We ran DFT-r2SCAN on the CoBaSi (100) surface (No. 129) (9.7 Å film) and found that its net magnetic moment is 0.1 μB/atom.

When a (11-20) film of YCuP (about 8 Å thick (on the ordered crystal's own axes), with Co for the outermost Cu) is calculated with DFT-r2SCAN, the net magnetic moment is 0.1 μB/atom.